Computed values

[optB88-vdW//rev-vdW-DF2] adlayer of CHC on the Al termination of Al3Ta(110), 1.4 nm² of surface per periodic cell (remark: not checked against measurements; the surface itself rearranges; at best metastable in rev-vdW-DF2; may be far too high, as forms that rebuild the surface were set aside): average formation energy per adsorbate at a coverage of 8.6 nm⁻², relative to gas-phase CH4 and H2 = 3.32 eV
[optB88-vdW//rev-vdW-DF2] reaction Ti(CH3CH(CH3)O)2* → Ti(CH3CH(CH3)O)(CH3C(CH3)O)* + H* on Si-terminated C49-TiSi2(021) (axes a < c < b) (remark: the same calculation in rev-vdW-DF2 missed its lab check; the surface itself rearranges; the barrier may be too low, as DFT didn't follow the whole path; the saddle is mainly another motion than the bond's breaking): forward activation barrier from the adsorbed reactant = 1.26 eV
[r2SCAN+rVV10] a free-standing (100) film of 6 cation layers cut from polar orthorhombic (Pca21) ZrO2, polar axis c, 1×2 cell, bare, doped with 1 La for Zr and 1 interstitial H per 51 Å² cell, dopants in the middle layers (remark: not checked against measurements; the k-mesh can miss a band edge): depth of the valence band maximum below the higher of the two surface vacuum levels = 7.58 eV, ionisation energy on the lower-vacuum-level side = 7.44 eV, EA (higher-vacuum-level surface) = 3.58 eV, electron affinity (EA) on the lower-vacuum-level side = 3.43 eV, calculated band-gap energy (counting any surface states) = 4.01 eV
[PBEsol ΔSCF on HSE06 geometries] non-crystalline HfO2 layer over a non-crystalline Al2O3 underlayer, Al atom (bonded to 4 O at 1.77 to 1.86 Å; 0.9 Å into the amorphous Al2O3 from the interface) in a stack (remark: atoms' shifts narrowly missed their lab check; one small model of the interface; the frozen core made Al's shifts 12% off in test molecules): core-level shift (CLS) of Al 2p from its mean binding energy at interior sites of the amorphous Al2O3 = 0.14 eV, initial-state Al 2p CLS (vs. a-Al2O3 interior average) = 0.35 eV, final-state contribution to the Al 2p core-level shift relative to the mean line inside the amorphous Al2O3 = -0.21 eV